La4 O2 Si1 (No. 139), (110) slab by r2SCAN -> WF 2.44 eV
Mn6Au(P3O10)(P2O7)2 (P21/m) by r2SCAN+U -> shear elastic modulus 38 GPa, E 100 GPa
Cu8Ge3 (C2/m), interstitial He by r2SCAN -> partial atomic volume of a single added He atom 39.7 Å^3, difference in total cell magnetic moment (with minus without one interstitial He atom) 0.00 Bohr magnetons
Ta3 W13 (No. 38), (111) slab by r2SCAN -> surface formation energy 3.41 J/m²